DFT results

## wurtzite aluminum nitride, N-on-Al antisite (N_Al), spin magnetic moments of 1 and 0 μB in charge states -3 and -4, respectively, metastable in charge state -3
HISS results
remark: an unsure charge correction; this method missed its lab check
transition level above valence band (-3/-4): 5.59 eV
transition level below conduction band (-3/-4): 1.02 eV

## wurtzite ZnO in P63mc, Pd on Zn's site, net spin 2 μB at charge +2 and 3 μB at charge +1
HSE06 results
transition level above valence band (+2/+1): 0.10 eV
transition level below conduction band (+2/+1): 2.44 eV

## cubic yttrium oxide in Ia3̄, Ce on the Y site (Ce_Y), Wyckoff 8a site, 6-fold coordinated by O, mean neighbour distance 2.28 Å
HSE06 results
remark: less sure for a partly filled d or f shell; the host's gap may be too narrow; not checked against measurements
transition level above valence band (+1/0): 3.11 eV
transition level below conduction band (+1/0): 2.54 eV

## ZrO2 in Pca21, C on Zr's site
HSE06 results
remark: the host's gap may be too narrow
transition level above valence band (0/-2): 4.28 eV
transition level below conduction band (0/-2): 1.25 eV

## H adatom defect on a suspended 1T-HfSe₂ monolayer
dielectric-dependent range-separated hybrid r2SCAN results
remark: a shallow level, mostly set by the cell's size; depends on the cell's size; one charge is never the lowest in HSE06 (negative U); such values missed their lab check
transition level above valence band (+1/0): 1.46 eV
transition level below conduction band (+1/0): 0.59 eV
transition level relative to the vacuum level (+1/0): -5.03 eV

## Sn_Mo in free-standing monolayer 2H-MoSe₂
r2SCAN+rVV10 + spin-orbit coupling results
remark: such values missed their lab check
transition level above valence band (-1/-2): 1.58 eV
transition level below conduction band (-1/-2): -0.12 eV
transition level relative to the vacuum level (-1/-2): -3.90 eV

## corundum (alumina), Pt on the Al site (Pt_Al)
HSE06 results
remark: spin-orbit coupling matters here, and is left out; less sure for a partly filled d or f shell; the host's gap may be too narrow
transition level above valence band (+1/0): 4.05 eV
transition level below conduction band (+1/0): 4.06 eV
transition level above valence band (0/-1): 4.76 eV
transition level below conduction band (0/-1): 3.35 eV

## YAl3N4 in Cm, Mg on Y's site, an ordered alloy
G₀W₀@r2SCAN + r2SCAN relaxation energies results
remark: the host's gap may be too narrow; not converged with the cell's size; not checked against measurements
transition level above valence band (+1/0): 0.79 eV
transition level above valence band (0/-1): 0.95 eV

## 4H-silicon carbide in P6₃mc, La on the C site (La_C), Wyckoff 2b site, 4-fold coordinated by Si, mean neighbour distance 1.88 Å
r2SCAN with HSE06 band edges results
remark: less sure for a partly filled d or f shell; the host's gap may be too narrow; this method missed its lab check
transition level above valence band (0/-1): 2.34 eV
transition level below conduction band (0/-1): 0.80 eV

## α-quartz SiO2 in P3221, Re on Si's site, net spin 2 μB at charge +1 and 1 μB at charge 0
HISS results
remark: this method missed its lab check
transition level above valence band (+1/0): 4.43 eV
transition level below conduction band (+1/0): 4.54 eV

## ordered In₀.₁₂₅Al₀.₈₇₅N in Cm, interstitial Zn atom (Znᵢ), ordered alloy
DD-RSH-CAM results
remark: a lower state may be missing; this method missed its lab check
transition level above valence band (+2/0): 4.41 eV
transition level below conduction band (+2/0): 0.81 eV

## alpha-arsenic telluride in C2/m, Sn on the Te site (Sn_Te), 4i lattice site, nearest-neighbour shell of 3 As atoms, mean separation 2.80 Å
HSE06 results
remark: spin-orbit coupling matters here, and is left out; a charge may not be stable; this method missed its lab check
transition level above valence band (0/-1): 0.45 eV
transition level below conduction band (0/-1): 0.31 eV
transition level above valence band (-1/-2): 0.51 eV
transition level below conduction band (-1/-2): 0.25 eV

## wurtzite indium nitride in P6₃mc, interstitial H atom (Hᵢ)
DD-RSH-CAM + a hydrogenic model with r2SCAN's band mass results
remark: an unsure finite-size correction; this method missed its lab check
transition level above valence band (+1/0): 0.68 eV
transition level below conduction band (+1/0): 0.00 eV

## o-hafnium oxide in Pca2₁, F–vacancy complex (F_O–v_O), most favourable atomic arrangement for each defect charge
DD-r2SCAN results
remark: not checked against measurements
transition level above valence band (0/-1): 5.79 eV
pressure coefficient of the transition level's height above the valence band (0/-1): 12 meV/GPa
pressure coefficient of the transition level's depth below the conduction band (0/-1): -1 meV/GPa

## interstitial Ca solute atom in hydrogenated amorphous silicon carbonitride SiCN:H (39% H), ensemble mean over amorphous models, lowest-energy site in each
DD-PBE0 on r2SCAN geometries results
remark: not checked against measurements; the glass is a bond-switching model
transition level above valence band (+2/0): 2.70 eV

## adatom of S on free-standing monolayer MoS2 (2H) under 2% biaxial compression
r2SCAN+rVV10 results
remark: such values missed their lab check
transition level above valence band (0/-1): 2.25 eV
transition level below conduction band (0/-1): -0.22 eV
transition level relative to the vacuum level (0/-1): -3.85 eV

## indium gallium zinc oxide in R3m, Cr on the Ga site (Cr_Ga)
HSE06 results
remark: less sure for a partly filled d or f shell; a charge may not be stable; the host's gap may be too narrow; this method missed its lab check
transition level above valence band (+2/+1): 0.17 eV
transition level below conduction band (+2/+1): 2.86 eV

## zircon-type hafnium silicate, interstitial Mo atom (Moᵢ)
G₀W₀@r2SCAN + r2SCAN relaxation energies results
remark: a lower state may be missing; less sure for a partly filled d or f shell; an unsure finite-size correction; the host's gap may be too narrow; not converged with the cell's size; not checked against measurements
transition level above valence band (+6/+5): 0.97 eV

## tantalum(V) nitride in Cmcm, B on the N site (B_N), 4c Wyckoff site, 4 Ta neighbors, mean distance 2.14 Å
G₀W₀@r2SCAN + r2SCAN relaxation energies results
remark: an unsure finite-size correction; not converged with the cell's size; not checked against measurements
transition level above valence band (+6/+5): 1.12 eV

## diamond (carbon), substitutional Co impurity (Co_C), most favourable atomic arrangement for each defect charge
r2SCAN results
transition level above valence band (+1/0): 1.59 eV
pressure coefficient of the transition level's height above the valence band (+1/0): 3 meV/GPa
pressure coefficient of the transition level's depth below the conduction band (+1/0): 2 meV/GPa

## sellaite (magnesium fluoride), N on the F site (N_F)
r2SCAN with HSE06 band edges results
remark: an unsure finite-size correction; a charge may not be stable; the host's gap may be too narrow
transition level above valence band (+3/+2): 1.97 eV
transition level below conduction band (+3/+2): 7.50 eV

## zinc-blende indium phosphide in F4̄3m, Ta on the In site (Ta_In)
DD-RSH-CAM results
remark: spin-orbit coupling matters here, and is left out; less sure for a partly filled d or f shell
transition level above valence band (+2/+1): 0.54 eV
transition level below conduction band (+2/+1): 0.91 eV
transition level above valence band (+1/0): 0.94 eV
transition level below conduction band (+1/0): 0.51 eV

## B-tantalum pentoxide, interstitial W atom (Wᵢ)
r2SCAN with HSE06 band edges results
remark: a lower state may be missing; spin-orbit coupling matters here, and is left out; less sure for a partly filled d or f shell; an unsure finite-size correction; the host's gap is unsure
transition level above valence band (+6/+5): 2.59 eV
transition level below conduction band (+6/+5): 2.15 eV
transition level above valence band (+5/+4): 2.86 eV
transition level below conduction band (+5/+4): 1.88 eV
transition level above valence band (+4/+2): 3.12 eV
transition level below conduction band (+4/+2): 1.62 eV

## hexagonal La2O3 in P-3m1, interstitial Ni
r2SCAN with HSE06 band edges results
remark: a lower state may be missing; less sure for a partly filled d or f shell; r2SCAN misplaces the host's 4f levels; a charge may not be stable; the host's gap may be too narrow
transition level above valence band (+3/+2): 0.83 eV
transition level below conduction band (+3/+2): 4.45 eV

## interstitial La in organosilicate glass (SiCOH) with a CH3/Si ratio of 2/3, ensemble mean over amorphous models, lowest-energy site in each
PBEsol on r2SCAN geometries results
remark: not checked against measurements; the glass is a bond-switching model
transition level above valence band (+2/+1): 1.22 eV
transition level above valence band (+1/0): 4.68 eV

## zircon-type ZrSiO₄, vacancy–vacancy complex (v_O–v_O), most favourable atomic arrangement for each defect charge
DD-r2SCAN results
remark: not checked against measurements
transition level above valence band (+1/0): 4.67 eV
pressure coefficient of the transition level's height above the valence band (+1/0): -8 meV/GPa
pressure coefficient of the transition level's depth below the conduction band (+1/0): 35 meV/GPa

## YAG (Y3Al5O12) in Ia-3d, Zr on Y's site
r2SCAN with HSE06 band edges results
remark: less sure for a partly filled d or f shell; the host's gap may be too narrow; this method missed its lab check
transition level above valence band (+1/0): 4.97 eV
transition level below conduction band (+1/0): 1.28 eV

## α-bismuth telluride, B on the Te site (B_Te), 6c site, 3 Bi and 2 Te neighbors at an average distance of 3.36 Å
HSE06 results
remark: spin-orbit coupling matters here, and is left out; this method missed its lab check
transition level above valence band (+3/-1): 0.36 eV
transition level below conduction band (+3/-1): 0.48 eV

## ordered In₀.₇₅Al₀.₂₅As in P4̄3m, Cu on the In site (Cu_In), ordered alloy
HSE06 results
remark: not converged with the cell's size; spin-orbit coupling matters here, and is left out; less sure for a partly filled d or f shell; this method missed its lab check
transition level above valence band (0/-1): 0.06 eV
transition level below conduction band (0/-1): 0.98 eV

## h-BN in P63/mmc, interstitial F
DD-RSH-CAM results
remark: a lower state may be missing; this method missed its lab check
transition level above valence band (+1/0): 0.39 eV
transition level below conduction band (+1/0): 6.34 eV
transition level above valence band (0/-1): 1.55 eV
transition level below conduction band (0/-1): 5.18 eV

## Cl_S in free-standing monolayer 2H-WS₂
r2SCAN+rVV10 + spin-orbit coupling results
remark: such values missed their lab check
transition level above valence band (+1/0): 1.07 eV
transition level below conduction band (+1/0): 0.65 eV
transition level relative to the vacuum level (+1/0): -4.66 eV
transition level above valence band (0/-1): 1.92 eV
transition level below conduction band (0/-1): -0.21 eV
transition level relative to the vacuum level (0/-1): -3.80 eV

## extra In atom in borosilicate glass with four B to 15 Si, ensemble mean over amorphous models, lowest-energy site in each
PBEsol on r2SCAN geometries results
remark: not checked against measurements; the glass is a bond-switching model; inside a band
transition level above valence band (+3/+1): -0.52 eV